Computed values

DFT-PBE run on Na7W (space group Pm-3) finished: density = 2.444 g/cm³, mean distance to the nearest neighbour = 3.044 Å, lattice constant a = 6.164 Å, mean distance from Na to its 12 nearest neighbours = 3.542 Å, mean distance from W to its 12 nearest neighbours = 3.408 Å
DFT-PBEsol run on ScHfSi (space group P63/mmc), (10-10) surface, 12.1 Å film finished: mean distance to the nearest neighbour = 2.749 Å, distance between the film's outermost nuclei = 11.27 Å, shortest distance between two atoms = 2.639 Å
RPBE run on Sr2H3I (space group P-3m1), iodine-site tellurium (Te_I), 1 of 4 replaced (remark: doubtful: it includes the strain energy of another functional's geometry) finished: substitution energy = 1.41 eV
SevenNet-0 (machine-learned potential) run on (10-10) NiAs-type SnCu surface, 7.3 Å thick film finished: surface energy = 0.51 J/m2